Calculated properties

- Cs4MnF6 (space group R-3c): r2SCAN+U average Bader volume per Cs atom 35.2 Å³, average Bader volume per Mn atom 9.9 Å³, average Bader volume per F atom 16.4 Å³
- C5H3NO5 (space group #15): r2SCAN+rVV10 average Bader volume per C atom 8.8 Å³, average Bader volume per H atom 4.2 Å³, average Bader volume per O atom 15.9 Å³, average Bader volume per N atom 6.8 Å³
- Br6 K1 Pu1 V1 (space group #163): r2SCAN+U average Bader volume per K atom 23.0 Å³, average Bader volume per Pu atom 21.7 Å³, average Bader volume per V atom 12.5 Å³, average Bader volume per Br atom 41.5 Å³
- Mo1 Nb1 W2 (space group #71): r2SCAN average Bader volume per Nb atom 13.9 Å³, average Bader volume per W atom 17.6 Å³, average Bader volume per Mo atom 16.1 Å³
- C9H8N2O2S (space group #4): r2SCAN+rVV10 average Bader volume per C atom 9.5 Å³, average Bader volume per H atom 6.0 Å³, average Bader volume per O atom 13.3 Å³, average Bader volume per N atom 13.1 Å³, average Bader volume per S atom 33.5 Å³
- Al3 Hf3 Pt1 Si2 (space group #189): r2SCAN average Bader volume per Hf atom 14.7 Å³, average Bader volume per Pt atom 31.1 Å³, average Bader volume per Al atom 7.7 Å³, average Bader volume per Si atom 25.7 Å³
- Pd3Au4Zn2 (space group Immm): r2SCAN average Bader volume per Pd atom 16.6 Å³, average Bader volume per Au atom 18.2 Å³, average Bader volume per Zn atom 11.2 Å³
- Au1 P2 Y1 (space group #129): r2SCAN average Bader volume per Y atom 14.4 Å³, average Bader volume per Au atom 18.3 Å³, average Bader volume per P atom 21.4 Å³